{"compound": "AuSbS2", "space_group": "C2/c", "method": "r2SCAN and r2SCAN+rVV10", "highest polar longitudinal frequency [cm-1]": 347}
{"compound": "Ba2Mg2B2TeO10", "space_group": "Cmce", "method": "r2SCAN", "highest polar longitudinal frequency [cm-1]": 1405}
{"compound": "ordered CdSn₀.₅Si₀.₅As₂", "space_group": "I4̄", "method": "r2SCAN and r2SCAN+rVV10", "highest polar longitudinal frequency [cm-1]": 385}
{"compound": "Tl3AsO4", "space_group": "P63", "method": "r2SCAN", "highest polar longitudinal frequency [cm-1]": 811}
{"compound": "ordered Ba₀.₂₅Sr₀.₅Ca₀.₂₅S", "space_group": "P2/m", "method": "r2SCAN and r2SCAN+rVV10", "highest polar longitudinal frequency [cm-1]": 303}
{"compound": "ZnSeO3", "space_group": "Pbca", "method": "r2SCAN", "highest polar longitudinal frequency [cm-1]": 863}
{"compound": "La₂Mn₂O₇", "space_group": "Fd3̄m", "method": "r2SCAN+U and HSE06", "highest polar longitudinal frequency [cm-1]": 620}
{"compound": "Ca2W3O8", "space_group": "Cm", "method": "r2SCAN+U", "highest polar longitudinal frequency [cm-1]": 777}
{"compound": "ZnSbF7", "space_group": "Imma", "method": "r2SCAN", "highest polar longitudinal frequency [cm-1]": 730}
{"compound": "Na2ZnBr4", "space_group": "Pnma", "method": "r2SCAN and r2SCAN+rVV10", "highest polar longitudinal frequency [cm-1]": 249}
{"compound": "TcH₃C₂O₂Cl₂", "space_group": "P1̄", "method": "r2SCAN+rVV10 and HSE06", "highest polar longitudinal frequency [cm-1]": 3158}
{"compound": "AgMg₂InSe₄", "space_group": "I4̄2m", "method": "r2SCAN and r2SCAN+rVV10", "highest polar longitudinal frequency [cm-1]": 317}